[DFT (r2SCAN)] monoclinic HfO2, Sr_{Hf}-Si_{Hf} associate, charge -2, C1 symmetry, local vibrational mode: the 2nd highest of 3 (remark: its lab check passed, but had no case like this): harmonic wavenumber = 887 cm-1, harmonic wavenumber (³⁰Si in place of ²⁸Si at the defect's Si) = 881 cm-1
[PBEsol at r²SCAN's lattice] 4H-SiC [P63mc], B on Si's site next to C on Si's site, 4H polytype, charge +1, C1 symmetry, local vibrational mode: the highest of 5 found about its light atoms, mainly a stretch of C-C (remark: the structure may be metastable in r2SCAN; the structure changed as it relaxed; further local modes may be missing): harmonic wavenumber = 1008 cm-1
[rev-vdW-DF2] (101) surface of α-cristobalite SiO2 with 4.9 Q³ silanols/nm², band of the rock of CH3 bonded to C (mixed with the bend of CH bonded to two C and Hf; the higher in wavenumber of 2 such; 3 modes per cell) at the reacting site after the step O-H* + Hf(MeCp)2Me(OMe) → O-Hf(MeCp)2(OMe)* + CH4, 1.6 nm² cell (remark: such values missed their lab check in r2SCAN+rVV10; the product may have lower forms): harmonic wavenumber (intensity-weighted mean) = 1017 cm-1
[DFT (PBEsol)] H/Si(001)-(2×1) (fully covered apart from the reacting sites), band of the Si-H stretch of SiH bonded to Ge and two Si (one mode per cell) at the reacting site after the step Cl* + H* → HCl(g) (with one atom from each of two neighbouring top atoms that aren't dimerised (SiH-Cl and GeH-H); each site atom also has an outer H), 2.4 nm² cell (remark: the product may have lower forms): harmonic wavenumber = 2097 cm-1
[DFT (PBEsol)] β-Si3N4(0001) with 6.0 NH2 and 6.0 NH per nm², band of the C-H stretch of CH3 bonded to N (the 2nd highest in wavenumber of 3 such; one mode per cell) at the reacting site after the step N-H* + HfCp(NMe2)3 → N-Hf(C5H5)(NMe2)2* + HNMe2, 1.5 nm² cell (remark: such values missed their lab check in r2SCAN+rVV10; the product may have lower forms): harmonic wavenumber = 3013 cm-1
[PBEsol at r²SCAN's lattice] N2OSi2 [#36], H_{i}-Al_{Si} associate, charge 0, C1 symmetry, local vibrational mode: the highest of 2, mainly a stretch of N-H: harmonic wavenumber = 3194 cm-1
[DFT (PBEsol)] AlN(0001) slab with its topmost Al atoms present as 75% Al–OH and 25% Al–H2O, band of the Al-O stretch of OH bonded to Al (mixed with the motion of the slab's own bonds; 8 modes per cell), 1.0 nm² cell (remark: the slab has an unscreened polarization field): harmonic wavenumber (intensity-weighted mean) = 683 cm-1
[PBEsol at r²SCAN's lattice] β-Ga2O3, H_{i}-Fe_{Ga} associate, charge +1, at a 6-fold site of Ga, Cs symmetry, local vibrational mode: the 3rd highest of 3, a bend or wag of H across its bond to O: harmonic wavenumber = 1330 cm-1
[ωB97X-D3(BJ)] gaseous ZnCl(OH)⁺, doublet, cation of: chloro(hydroxo)zinc: harmonic wavenumber (mode 1 of 6 in ascending order) = 89 cm-1, harmonic wavenumber (mode 2 of 6 in ascending order) = 93 cm-1, harmonic wavenumber (mode 3 of 6 in ascending order) = 355 cm-1, harmonic wavenumber (mode 4 of 6 in ascending order) = 523 cm-1, harmonic wavenumber (mode 5 of 6 in ascending order) = 600 cm-1, harmonic wavenumber (mode 6 of 6 in ascending order) = 3602 cm-1
[DFT (r2SCAN)] alpha-Al2O3, H_{i}-Hf_{Al} associate, charge -1, C1 but nearly C3 symmetry, local vibrational mode: the 2nd highest of 3: harmonic wavenumber = 1213 cm-1, harmonic wavenumber (D in place of the defect's H) = 899 cm-1, harmonic wavenumber (¹⁸O in place of ¹⁶O at an O 2.11 Å from the defect's H) = 1211 cm-1
[DFT (PBEsol)] clean Al(111) surface, band of the Al-Cl stretch of Cl bonded to Al (one mode per cell) at the reacting site after the step HfCl4 → HfCl3* + Cl*, 1.1 nm² cell (remark: such values missed their lab check in r2SCAN+rVV10; the product may have lower forms): harmonic wavenumber = 424 cm-1
[RPBE at r²SCAN's lattice] bixbyite In2O3, Si_{In}-N_{O} associate, charge 0, C1 symmetry, local vibrational mode: the 3rd highest of 7 found about its light atoms (remark: its lab check passed, but had no case like this; the structure may be metastable in r2SCAN): harmonic wavenumber = 693 cm-1
[ωB97X-D3(BJ)] gaseous Ru(CO), name: carbonylruthenium: harmonic wavenumber (mode 1 of 4 in ascending order) = 376 cm-1, harmonic wavenumber (mode 2 of 4 in ascending order) = 377 cm-1, harmonic wavenumber (mode 3 of 4 in ascending order) = 545 cm-1, harmonic wavenumber (mode 4 of 4 in ascending order) = 2048 cm-1
[HSE06 at r²SCAN's lattice] monoclinic O2Zr, H_{i}, charge -1, C1 symmetry, local vibrational mode: the 2nd highest of 3: harmonic wavenumber = 1356 cm-1
[r²SCAN+rVV10] otherwise H-terminated Ge(110), band of the antisymmetric P-H stretch of PH2 bonded to Ge (one mode per cell) at the reacting site after the step PH3(g) → PH2* + H* (at two bonded surface atoms (bare Ge and bare Ge)), 1.4 nm² cell (remark: the product may have lower forms): harmonic wavenumber = 2390 cm-1, anharmonic wavenumber (Morse estimate) = 2299 cm-1, harmonic wavenumber with D in place of H = 1717 cm-1
[HSE06 at r²SCAN's lattice] zinc-blende AsGa [#216], H_{i}-Be_{Ga} associate, charge 0, C3v symmetry, local vibrational mode: the highest of 4, mainly a stretch of As-H (remark: rough, as the stretch pulls hard on its neighbours): harmonic wavenumber (64-site cell, one k-point) = 2118 cm-1
[ωB97X-D3(BJ)] gaseous Au(OH)⁺, doublet, cation of: hydroxogold: harmonic wavenumber (mode 1 of 3 in ascending order) = 342 cm-1, harmonic wavenumber (mode 2 of 3 in ascending order) = 725 cm-1, harmonic wavenumber (mode 3 of 3 in ascending order) = 3639 cm-1